Calculated properties

[r2SCAN meta-GGA] Sc3BC3, (110) film, thickness ≈ 12 Å, indices referred to the ordered cell, Hf substituted for the outermost Sc: density of states within about 0.2 eV of the Fermi energy = 0.264 states/eV per atom
[vdW-DF3-opt1] HfWC (space group #157), neutral tungsten self-interstitial, 27-atom supercell, referenced to the pure elements (remark: doubtful: it includes the strain energy of another functional's geometry): energy of formation = 6.38 eV
[r²SCAN+D3(BJ)] RbSr2O6I (space group R-3), Cl substituting for I, 1 in 4: computed largest E_g near the Fermi energy = 2.527 eV, computed energy gap between occupied and unoccupied states = 2.527 eV
[r2SCAN meta-GGA] PtNi3Si4(001) (space group #11), 11.3 Å slab: mean nearest-neighbor separation = 2.286 Å, distance between the top and bottom atomic planes of the slab = 10.00 Å, minimum nearest-neighbour distance = 2.256 Å
[r²SCAN+SOC] TiTaSn4 (space group I4/mcm), Mo substituting for Ti, 1 in 4 (remark: doubtful: it includes the strain energy of another functional's geometry): substitutional energy = 1.21 eV
[HSE06 hybrid DFT] NaLa2NbO6 (space group #146), neutral niobium-on-lanthanum antisite (site 2 of 2), supercell size: 30 atoms: mean radial displacement of the defect's first coordination shell (positive outward) = -0.288 Å, largest displacement magnitude among host-lattice atoms = 0.672 Å
[r²SCAN+D3(BJ)] NiSeS (space group R-3m), sheet, 2 layers (remark: doubtful): avg. interlayer spacing = 9.824 Å
[r2SCAN meta-GGA] La2Cr2CSi2 (space group #139), antimony-on-silicon substitution, with 25% antimony: density of states within about 0.4 eV of the Fermi energy = 0.835 states/eV per atom
[r2SCAN meta-GGA] Pb3SSe2(11-20) (space group #164), 8.5 Å slab: E_vac − E_CBM = 3.30 eV
[WC] InAlPSb (space group #156) (remark: doubtful: the gap is so narrow that the bands may be crossed or inverted): computed smallest valence-to-conduction band gap at the same k-point = 0.022 eV
[AM05] Ti4AuGaC2(11-20) (space group #187), 7.6 Å slab (remark: doubtful: it includes the strain energy of another functional's geometry): specific surface energy = 2.49 J/m2
[DFT (PBEsol)] Mg4Ag3Ga (space group #123): mean atomic volume = 17.9 Å³/atom